DFT results

WC predicts that Hf1 O6 Pb1 Sr1 Ti1 [Pmmm] (remark: doubtful: it includes the strain energy of another functional's geometry) has an E_form of -3.0 eV/atom.